## Na2H6SnS6, two-dimensional structure
HSE06@PBE results
calculated electronic band gap: 3.8 eV

## SnHfSiO6 [#17], P2221 order with 0% unlike pairs
RPBE results
calculated electronic band gap: 2.7 eV

## Na2ClF [#123]
GW (G0W0@PBE) results
calculated min. direct gap: 8.732 eV

## CoGe [P63/mmc]
PBEsol results
DOS within ~0.2 eV of EF: 0.929 states/eV per atom
E − E(C2/m): 524.3 meV atom⁻¹

## Ni3GeSi2 [#6]
SevenNet-0 (machine-learned potential) results
incompressibility: 177 GPa

## hexagonal LaBr3 [P63/m]
PBEsol results
static dielectric constant ε0: 10

## MoZrN2 [#187], on the lattice of HfZrN2
r2SCAN results
DOS within ~0.2 eV of EF: 0.634 states/eV per atom

## CaPd2As2 [I4/mmm]
PBE results
mean atomic volume: 19 Å^3/atom

## Al2B2N3As [P-6m2]
r2SCAN+rVV10 results
volumetric mass density: 2.514 g/cm^3
mean distance to the closest neighbouring atom: 1.887 Å
lattice parameter a: 3.268 Å
lattice constant c: 13.75 Å
average distance from the As site to its 3 nearest neighbors: 1.887 Å

## Co2Pt2PdNi [#12], +1% biaxial strain in the (001) plane
WC results
magnetic moment: 0.9 μ_B/atom

## L21 VFe2Al, +2% biaxial strain in the (110) plane
PBE results
mean atomic volume: 12 Å^3/atom

## Sn2CdO3 [#129]
SevenNet-l3i5 (machine-learned potential) results
remark: doubtful: it includes the strain energy of another functional's geometry
enthalpy of formation: -1.1 eV atom⁻¹